Simulation summary

r²SCAN+rVV10 predicts that Hg3Nb2SO4F10 (Fdd2) has a magnitude of CQ(S) of 4.16 MHz and a highest-frequency S NQR line of 2.09 MHz.